compound & symmetry & system & functional & remark & mean outward shift of the defect site's first shell of neighbours [Å] & largest shift of a host atom [Å] \\
\hline
AgSn2Sb3 & Cc & neutral point defect Ag_Sn (site 2 of 2), 36-atom cell & PBEsol & - & -0.159 & 0.223 \\
Ca2MnRh3 & R-3m & neutral point defect Rh_Mn, 36-atom cell & PBEsol & - & 0.052 & 0.063 \\
Cs2GeI4 & I4/mmm & neutral point defect V_Ge, 35-atom cell & r2SCAN & - & 0.105 & 0.206 \\
La2Ni2Ga & Cmmm & neutral point defect V_La, 30-atom cell & r2SCAN & - & 0.023 & 0.408 \\
Ni4AgIn & F-43m & neutral point defect V_Ag, 24-atom cell & r2SCAN & not the ground state; doubtful & -0.028 & 0.172 \\
MgTa2N4 & Cmcm & neutral point defect V_N (next to 4 Ta), 42-atom cell & r2SCAN & - & 0.110 & 0.112 \\
ZrAg2In & Fm-3m & neutral point defect V_In, 32-atom cell & r2SCAN & - & -0.264 & 0.264 \\
Y8SiAs4S3 & R-3m & neutral point defect V_As (site 2 of 2), 32-atom cell & r2SCAN & - & 0.032 & 0.046 \\
AuCu6Sn5 & P-6m2 & neutral point defect V_Cu (site 2 of 3), 36-atom cell & r2SCAN & - & -0.056 & 0.112 \\
SrAg6Zn6 & C2/m & neutral point defect V_Zn (site 1 of 3), 26-atom cell & r2SCAN & - & -0.001 & 0.148 \\
CaY2ZrP4 & P2/m & neutral point defect Zr_Ca, 32-atom cell & r2SCAN & - & -0.113 & 0.126 \\
ordered In0.25Ga0.75Sb & Pmm2 & neutral point defect Ga_Sb (next to 4 Ga), 32-atom cell & r2SCAN & - & -0.198 & 0.201 \\
NdFe4Al8 & I4/mmm & neutral point defect V_Al (14-fold site), 26-atom cell & PBEsol & - & -0.010 & 0.209 \\
BaSn2F5I & Pmma & neutral I vacancy, 36-atom cell & r2SCAN & - & -0.004 & 0.052 \\
Co2AlGe & P4/mmm & neutral Al vacancy, 32-atom cell & r2SCAN & - & -0.026 & 0.110 \\
Ca6Mg5Al & C2/m & neutral point defect V_Ca (next to 1 Al, 6 Ca and 7 Mg), 24-atom cell & r2SCAN & - & -0.321 & 1.327 \\